r²SCAN+rVV10 run on tantalum niobium molybdenum carbide Ta4NbMo2C7 [Cm], substitutional W impurity at the Mo site (site 1 of 2), 1 out of 6 finished: substitution energy = 0.19 eV
MACE-MPA-0 (machine-learned potential) run on Ti-Nb-Co compound TiNbCo6 [Fm-3m], substitutional Hf impurity at the Ti site, 1 out of 4 finished: substitution energy = 0.13 eV
HSE06+D3(BJ) run on Pt4S3Te5 [P3m1], substitutional I impurity at the Te site (site 2 of 5), 1 out of 20 (remark: doubtful: it relaxed to a cell whose proportions differ from the given one's by over 8%) finished: substitution energy = 0.88 eV
GGA-PBEsol run on MgGeN2 (magnesium germanium nitride) [I-42d], substitutional As impurity at the N site, 1 out of 20 finished: substitution energy = 2.92 eV
r²SCAN+rVV10 run on calcium ruthenium nickel germanide Ca2RuNiGe2 [P-4m2], substitutional Fe impurity at the Ru site, 1 out of 4 (remark: doubtful: it includes the strain energy of another functional's geometry) finished: substitution energy = 0.63 eV
MS1 run on barium hafnium oxide BaHf2O5 [C2/m], substitutional Ca impurity at the Ba site (12-fold site), 1 out of 6 (remark: doubtful: it includes the strain energy of another functional's geometry) finished: substitution energy = 0.52 eV
rVV10 run on 4Hc-tantalum diselenide [P6_3mc], substitutional Ag impurity at the Ta site (site 1 of 2), 1 out of 12 finished: substitution energy = 3.15 eV
DFT-LDA run on NaCl-type indium arsenide, substitutional Cd impurity at the In site, 1 out of 16 (remark: doubtful: it includes the strain energy of another functional's geometry) finished: substitution energy = 0.44 eV
SevenNet-0 (machine-learned potential) run on zirconium lead phosphide Zr5Pb3P [P6_3/mcm], substitutional Se impurity at the P site, 1 out of 4 finished: substitution energy = 0.42 eV
r²SCAN run on InGaPSb [Cm], substitutional Cd impurity at the In site (next to 1 P and 3 Sb), 1 out of 9 finished: substitution energy = 0.56 eV
PET-MAD-S 1.6 (machine-learned potential) run on TiMo3Se7Te [P1], S substituting for Se (site 3 of 7), 1 in 14 (remark: doubtful: it includes the strain energy of another functional's geometry) finished: substitution energy = -0.29 eV
rev-vdW-DF2 run on Ba-Mg-In compound Ba2Mg6In [C2/m], substitutional La impurity at the Ba site, 1 out of 8 (remark: doubtful: it includes the strain energy of another functional's geometry) finished: substitution energy = 0.19 eV
HSE run on Al2PAs [C222], substitutional Ge impurity at the As site (site 1 of 2), 1 out of 12 (remark: doubtful: it includes the strain energy of another functional's geometry) finished: substitution energy = 2.72 eV
r²SCAN+rVV10 run on Pt2Ni2GeSi [P4mm], substitutional Co impurity at the Ni site, 1 out of 8 finished: substitution energy = 0.43 eV
r²SCAN run on Sn2Ge2S3Se5 [P3m1], Al substituting for Sn (next to 6 Se), 1 in 6 (remark: doubtful: it includes the strain energy of another functional's geometry) finished: substitution energy = -0.76 eV
HSE run on yttrium silicide Y5Si3 [P6_3/mcm], substitutional Rh impurity at the Si site, 1 out of 12 finished: substitution energy = 0.50 eV
PET-OMat-S (machine-learned potential) run on yttrium manganese ruthenium carbide YMnRuC2 [I-4m2], substitutional Co impurity at the Ru site, 1 out of 5 finished: substitution energy = -0.78 eV
r²SCAN run on Y5Ge3 [P63/mcm], Mg substituting for Ge, 1 in 12 finished: substitution energy = 3.23 eV
GGA-PBEsol run on A15 Mo3Ir, substitutional Cu impurity at the Ir site, 1 out of 8 finished: substitution energy = 0.84 eV
PET-OMAD-S (machine-learned potential) run on tantalum cobalt nickel silicide TaCoNiSi3 [R3m], substitutional In impurity at the Si site (next to 3 Co and 1 Ni), 1 out of 12 finished: substitution energy = 2.20 eV
MS1 run on B20 ruthenium monosilicide, substitutional Se impurity at the Ru site, 1 out of 16 (remark: doubtful: it includes the strain energy of another functional's geometry) finished: substitution energy = 4.35 eV
GGA-PBEsol run on ZnSn2 [I4/mcm], Mg substituting for Zn, 1 in 8 finished: substitution energy = -0.29 eV
GGA-PBEsol run on LaAuPb [Cmc21], Y substituting for La, 1 in 8 finished: substitution energy = 0.21 eV
SevenNet-l3i5 (machine-learned potential) run on SnGe4S2Te3 [Cm], substitutional Se impurity at the S site (3-fold site), 1 out of 6 finished: substitution energy = -0.05 eV
GGA-PBEsol run on Mg3Cd3Se2Te4 [P3m1], substitutional In impurity at the Mg site (site 2 of 3), 1 out of 9 finished: substitution energy = 1.98 eV
optB88-vdW run on HfZr2NbN4 [P4/mmm], Na substituting for Zr, 1 in 8 (remark: doubtful: it includes the strain energy of another functional's geometry) finished: substitution energy = 2.22 eV
r²SCAN run on Cu2ZnGeTe4 [I-4], In substituting for Zn, 1 in 4 finished: substitution energy = 0.55 eV
r²SCAN run on A15 trichromium silicide, substitutional Fe impurity at the Si site, 1 out of 8 finished: substitution energy = 2.10 eV
r²SCAN run on K2H2FeOF5 [C2/c], substitutional Sr impurity at the K site, 1 out of 8 finished: substitution energy = -2.79 eV
WC run on Sr3BSbO3 [P6_3/mmc], substitutional P impurity at the Sb site, 1 out of 6 (remark: doubtful: it includes the strain energy of another functional's geometry) finished: substitution energy = 0.14 eV
AM05 run on HP2-SiS2 [P21/c], Te substituting for Si (site 2 of 3), 1 in 12 (remark: doubtful: it includes the strain energy of another functional's geometry) finished: substitution energy = 2.81 eV
PET-OMAD-S (machine-learned potential) run on ZrAg5 [C2/m], Au substituting for Ag (next to 12 Ag), 1 in 30 finished: substitution energy = -0.10 eV